Calculated properties

crystal  symmetry  case  method  remark  result  lab value
C$_6$H$_2$Ga$_2$Cl$_2$O$_4$  P$\bar{1}$, #2  +1.6% uniaxial strain along [100], other dimensions held  rVV10  -  E$_{strained}$ − E$_{unstrained}$ 0.452 meV/atom; σ (uniaxial, tension positive) 0.683 GPa  -
C$_2$H$_6$N$_{10}$S$_2$  P$\bar{1}$, #2  -  HSE06+D3  -  density ρ 1.819 g/cc; average nearest-neighbor distance 1.249 Å; a-axis length 5.447 Å; b-axis length 5.819 Å; lattice constant c 7.141 Å; d$_{avg}$ (S site to first-shell neighbours) 1.699 Å  -
Cd5SnS5Se  P3m1  -  MACE-MPA-0 (machine-learned potential)  -  Voigt–Reuss–Hill shear modulus 26.28 GPa; Hill-averaged Young's modulus 69.55 GPa; stiffness matrix element C11 97.00 GPa; stiffness matrix element C12 48.71 GPa; stiffness matrix element C13 49.19 GPa; stiffness matrix element C33 102.0 GPa  -
C10H6As4Se4  Fmmm  -  HSE06+D3(BJ)  -  computed minimum direct band gap 0.633 eV; hole effective mass (harmonic mean over directions) 0.575 m0  -
Zr$_3$NbN  Pm$\bar{3}$m, #221  -  DFT-PBEsol  -  density of electronic states g(E) within roughly 0.2 eV on either side of the Fermi level 0.589 states/eV per atom; Voigt–Reuss–Hill shear modulus 83.69 GPa; Hill-averaged Young's modulus 214.3 GPa; stiffness matrix element C11 258.8 GPa; stiffness matrix element C12 114.2 GPa; stiffness matrix element C44 92.26 GPa  -
alpha-Y2Si2O7  P-1  +1% uniaxial strain along [001], other dimensions held  DFT-PBEsol  without LO-TO splitting  maximum zone-center phonon frequency (no LO-TO splitting) 1011 1/cm  -
MnTe2  Cmce  +0.8% biaxial strain in the (001) plane  DFT-HSE06  -  largest on-site spin moment 3.881 μ_B  unstrained MnTe2 (cubic, Pa-3): ordered moment = 5 μB (for Mn, 4.2 K)
LiVPO5  Aem2  -  DFT (LDA)  -  magnetic moment 0.12 μB/atom  -
KH$_2$I  P2$_1$/m, #11  -  rev-vdW-DF2  -  computed minimum direct band gap 4.333 eV  -
scandium niobate (ScNbO$_4$)  Cmmm, #65  -  DFT-r2SCAN  -  shear sound speed (polycrystalline) 4.537 km/s; Debye temperature (elastic) 657.0 K  -
TiNi  R-3m  -  RPA@r2SCAN  -  energy relative to the P4/nmm phase 205.2 meV/atom  -
AgMnTiS$_4$  Imma, #74  -  PBEsol+DMFT  -  maximum dynamically screened moment of a d shell in the paramagnetic state 3.397 μ_B; max. d-shell μ$_{inst}$ 3.604 μ_B  -
Ca3Al3Si2NbO14  P321  -  TASK  doubtful  average electron effective mass 3.54 m0  -
CuBSSe  Cc, #9  at 4 GPa  DFT-PBEsol  -  cell volume per atom 14.6 Å³/atom  -
MgCd$_2$P$_2$  P$\bar{3}$m1, #164  -  SevenNet-0 (machine-learned potential)  -  cell volume per atom 21.1 Å³/atom  -
Pd$_3$Ga$_7$  Im$\bar{3}$m, #229  -  LDA+SOC  doubtful  density of electronic states g(E) within roughly 0.4 eV on either side of the Fermi level 0.282 states/eV per atom  -